Simulation summary

[hybrid DFT (HSE06)] MnCoNi₂ (I4/mmm, #139), (100) face, 6.9 Å thick layer: DOS near E_F (about ±0.2 eV) = 0.232 states/eV per atom, electron spin polarization in an energy window around E_F = -15.80 %, maximum atom-resolved spin moment = 4.154 μ_B
[r²SCAN+SOC] Au₆AgIn₃ (P2₁/m, #11), (100) face, 8.2 Å thick layer: DOS near E_F (about ±0.2 eV) = 0.281 states/eV per atom
[optB88-vdW] SrAg₃Ga (I4mm, #107): DOS near E_F (about ±0.2 eV) = 0.473 states/eV per atom
[r²SCAN+SOC] Mg₃Au₂Ag₂ (R-3m, #166), (0001) face, 20.1 Å thick layer (remark: doubtful): DOS near E_F (about ±0.2 eV) = 0.250 states/eV per atom
[r²SCAN+SOC] Ga4N3As (Cm): DOS near E_F (about ±0.2 eV) = 0.058 states/eV per atom
[DFT-PBEsol] NbPd (C2/m, #12), (100) face, 9.1 Å thick layer: DOS near E_F (about ±0.2 eV) = 1.019 states/eV per atom
[DFT (r2SCAN)] Hf₆N₅ (C2/m, #12), (110) face, 4.6 Å thick layer: DOS near E_F (about ±0.2 eV) = 0.533 states/eV per atom
[DFT-PBEsol] SrLaPd2As2 (P-3m1), (11-20) surface, 6.5 Å film: DOS near E_F (about ±0.2 eV) = 0.905 states/eV per atom
[r²SCAN+SOC] TaGeSb (P4/nmm, #129), (100) face, 9.3 Å thick layer: DOS near E_F (about ±0.2 eV) = 0.528 states/eV per atom
[r²SCAN+rVV10] ordered Hf₀.₅Ti₀.₅Ni (R-3m, #166): DOS near E_F (about ±0.2 eV) = 0.627 states/eV per atom, Fermi velocity averaged over the Fermi surface = 2.490 10⁵ m/s
[hybrid DFT (HSE06)] Ba₂MoO₄ (I4/mmm, #139), (001) face, 13.5 Å thick layer: DOS near E_F (about ±0.2 eV) = 0.342 states/eV per atom
[DFT-PBEsol] CaPtGa₂ (Cmcm, #63), (001) face, 10.4 Å thick layer: DOS near E_F (about ±0.2 eV) = 0.455 states/eV per atom
[vdW-DF3-opt1] CaRhSb₂ (P4/nmm, #129), (100) face, 10.8 Å thick layer (remark: doubtful): DOS near E_F (about ±0.2 eV) = 0.501 states/eV per atom
[DFT (LDA)] MgIr4 (I4/m): DOS near E_F (about ±0.2 eV) = 0.682 states/eV per atom
[DFT-PBEsol] Zr₂Ge, (100) surface slab, approximately 10 Å thick, with Hf on the outermost Zr sites: DOS near E_F (about ±0.2 eV) = 1.097 states/eV per atom
[DFT (LDA)] YPo (Fm-3m, #225), (001) face, 6.2 Å thick layer: DOS near E_F (about ±0.2 eV) = 0.714 states/eV per atom
[DFT (r2SCAN)] MnFe4 (R-3m), (0001) surface, 4.0 Å film: DOS near E_F (about ±0.2 eV) = 0.954 states/eV per atom, electron spin polarization in an energy window around E_F = -84.45 %, maximum atom-resolved spin moment = 3.466 μ_B
[DFT (LDA)] ScZn2Ga2 (I4/mmm), (100) surface, 3.9 Å film: DOS near E_F (about ±0.2 eV) = 0.508 states/eV per atom
[DFT (r2SCAN)] Y3PdAg2 (P4/mmm): DOS near E_F (about ±0.2 eV) = 0.673 states/eV per atom
[hybrid DFT (HSE06)] Pd₇In, (100) surface slab, approximately 8 Å thick, with Cd on the outermost In sites: DOS near E_F (about ±0.2 eV) = 0.719 states/eV per atom
[DFT (r2SCAN)] PdNiSn₂ (P-3m1, #164), (10-10) face, 13.9 Å thick layer: DOS near E_F (about ±0.2 eV) = 0.494 states/eV per atom
[BEEF-vdW] Ca₂NiCuSn₄ (Amm2, #38), (110) face, 7.8 Å thick layer: DOS near E_F (about ±0.2 eV) = 0.644 states/eV per atom
[hybrid DFT (HSE06)] CaSc4Zn5 (P4/mmm), (110) surface, 4.7 Å film: DOS near E_F (about ±0.2 eV) = 0.932 states/eV per atom
[rev-vdW-DF2] ScTiIrNi (F-43m, #216), (110) face, 8.8 Å thick layer: DOS near E_F (about ±0.2 eV) = 0.849 states/eV per atom